Task: estimate the ωB97X-D3(BJ) result for gaseous Rh(NH2)(OAc)2⁻ (doublet, rearranged, anion of: bis(acetato)(amido)rhodium).
Answer: rhodium–nitrogen distance 1.883 angstrom and minimum internuclear distance r_min(Rh–O) 2.035 angstrom

Q: What does ωB97X-D3(BJ) give for gaseous Rh(N2)⁺ (triplet, cation of: (dinitrogen)rhodium)?
A: The center–ligand internuclear distance R(Rh–N) is 2.122 angstrom.